crystal; symmetry; method; E_f [eV/atom]
MgAg2In; Fm-3m; r2SCAN meta-GGA; -0.16